compound & space group & method & electron effective mass [m_e] \\
\hline
BeZn3TeS3 & Cm & BLYP & 0.22 \\
LiLaPbSeTe$_2$ & Cmcm & r2SCAN meta-GGA & 0.53 \\